First-principles data

[PET-OMAD-S (machine-learned potential)] Tl2SCl6 in Fm-3m: lowest zone-centre optic mode frequency (negative when imaginary) = 28.33 cm-1
[DFT-LDA] In2SSn2Te4 in P-3m1: lowest zone-centre optic mode frequency (negative when imaginary) = -39.03 cm-1
[PET-MAD-S 1.6 (machine-learned potential)] AgAlCd2Se4 in I-42m: lowest zone-centre optic mode frequency (negative when imaginary) = 35.21 cm-1
[r2SCAN meta-GGA] GeNb2SiTa2 in P4mm: lowest zone-centre optic mode frequency (negative when imaginary) = 75.29 cm-1
[SevenNet-0 (machine-learned potential)] AlAs2In3N2 in C2: lowest zone-centre optic mode frequency (negative when imaginary) = 47.52 cm-1
[PET-OMat-S (machine-learned potential)] MgCd4S2Se3 in Imm2: lowest zone-centre optic mode frequency (negative when imaginary) = 36.47 cm-1
[DFT (PBEsol)] AlGa2P2Sb in Cm, +2% biaxial (100) strain at constant perpendicular cell length: lowest zone-centre optic mode frequency (negative when imaginary) = 73.04 cm-1
[r2SCAN+D4] BrHOTh in R-3m: lowest zone-centre optic mode frequency (negative when imaginary) = 56.41 cm-1, average high-frequency dielectric constant = 4.519, orientationally averaged refractive index in the long-wavelength limit = 2.126, birefringence Δn (ne − no) = -0.192
[MACE-MPA-0+D3(BJ) (machine-learned potential)] S6SnTiZr in Cm, -1.6% equibiaxial strain in (001): lowest zone-centre optic mode frequency (negative when imaginary) = 53.81 cm-1
[MACE-MPA-0 (machine-learned potential)] AlBiCd2O6 in R3: lowest zone-centre optic mode frequency (negative when imaginary) = 88.65 cm-1
[DFT (PBEsol)] FeMgPt2 in P4/mmm, +0.5% equibiaxial strain in (001): lowest zone-centre optic mode frequency (negative when imaginary) = 83.57 cm-1
[HSE06 hybrid DFT] AuFePd2 in P4/mmm (remark: doubtful: it relaxed to a cell whose proportions differ from the given one's by over 8%): lowest zone-centre optic mode frequency (negative when imaginary) = 90.83 cm-1
[rVV10] BrCl3I8 in P1, -2.25% equibiaxial strain in (100): lowest zone-centre optic mode frequency (negative when imaginary) = 18.03 cm-1
[DFT (PBEsol)] Ru6TiW in P-6m2: lowest zone-centre optic mode frequency (negative when imaginary) = 76.39 cm-1
[HSE06 hybrid DFT] AgCaIn2 in R3m: lowest zone-centre optic mode frequency (negative when imaginary) = 57.80 cm-1
[r2SCAN meta-GGA] NaH3N3C3O3Cl in R3m, -1.5% equibiaxial strain in (0001): lowest zone-centre optic mode frequency (negative when imaginary) = 41.69 cm-1, average high-frequency dielectric constant = 2.302, orientationally averaged refractive index in the long-wavelength limit = 1.517, birefringence Δn (ne − no) = -0.234